{"formula": "WMo3S8", "sg": "Pmm2", "case": "+3% biaxial strain in the (010) plane, other dimensions held", "xc": "MACE-MPA-0+D3(BJ) (machine-learned potential)", "E(ε) − E(0) [meV atom⁻¹]": 32.91, "average in-plane stress (tensile positive) [GPa]": 9.054}
{"formula": "Cd5SSe2Te2", "sg": "R3m", "case": "+0.5% uniaxial strain along [0001]", "xc": "Stillinger-Weber (force field)", "E(ε) − E(0) [meV atom⁻¹]": 0.175, "tension-positive uniaxial stress [GPa]": 0.383}
{"formula": "InGaO3", "sg": "R3c, rhombohedral", "case": "biaxially strained by -3% in the (0001) plane", "xc": "PBEsol", "E(ε) − E(0) [meV atom⁻¹]": 25.99, "average in-plane stress (tensile positive) [GPa]": -12.61}
{"formula": "monoclinic WO3", "sg": "P2_1/c, monoclinic", "case": "(001) biaxial strain, ε∥ = +2%, ε⊥ = 0", "xc": "PET-OMat-S (machine-learned potential)", "remark": "doubtful", "E(ε) − E(0) [meV atom⁻¹]": 14.30, "average in-plane stress (tensile positive) [GPa]": 6.973}
{"formula": "Pb3Ti2SnO9", "sg": "P4mm, tetragonal", "case": "(001) biaxial strain, ε∥ = +1.5%, ε⊥ = 0", "xc": "r2SCAN", "remark": "doubtful: it includes the strain energy of another functional's geometry", "E(ε) − E(0) [meV atom⁻¹]": 5.169}
{"formula": "Li2TaNbO6", "sg": "R3, rhombohedral", "case": "uniaxial strain ∥ [11-20]: +1.6%", "xc": "PET-MAD-S 1.6 (machine-learned potential)", "E(ε) − E(0) [meV atom⁻¹]": 1.538, "tension-positive uniaxial stress [GPa]": 2.879}
{"formula": "LiNbO3-type MnTiO3", "case": "biaxially strained by -0.75% in the (0001) plane", "xc": "rigid-ion Morse (force field)", "E(ε) − E(0) [meV atom⁻¹]": 1.408, "average in-plane stress (tensile positive) [GPa]": -2.776}
{"formula": "D022 TiAl3", "sg": "I4/mmm", "case": "+1.5% biaxial strain in the (001) plane", "xc": "MACE-MPA-0 (machine-learned potential)", "E(ε) − E(0) [meV atom⁻¹]": 5.812, "average in-plane stress (tensile positive) [GPa]": 3.835}
{"formula": "Mg3P2", "sg": "Pn-3m, cubic", "case": "biaxially strained by +0.75% in the (111) plane", "xc": "SevenNet-0 (machine-learned potential)", "E(ε) − E(0) [meV atom⁻¹]": 0.859, "average in-plane stress (tensile positive) [GPa]": 0.815}
{"formula": "GeScSbTe4", "sg": "R3m, rhombohedral", "case": "biaxially strained by -1.6% in the (0001) plane", "xc": "LDA", "E(ε) − E(0) [meV atom⁻¹]": 3.835, "average in-plane stress (tensile positive) [GPa]": -1.315}
{"formula": "cubic Si3N4", "case": "biaxially strained by -0.5% in the (001) plane", "xc": "PBE", "E(ε) − E(0) [meV atom⁻¹]": 0.812, "average in-plane stress (tensile positive) [GPa]": -2.896}
{"formula": "BiSb7Te12", "sg": "R3m, rhombohedral", "case": "biaxially strained by +1% in the (0001) plane", "xc": "PBE+D3", "E(ε) − E(0) [meV atom⁻¹]": 1.444, "average in-plane stress (tensile positive) [GPa]": 0.693}